First-principles data

Compound; Symmetry; Method; Speed of sound (shear waves, polycrystal) [km/s]; θ_D from elastic constants [K]
ordered Rb₀.₂Cs₀.₄K₀.₄F; C2/m; HSE; 1.863; 215.8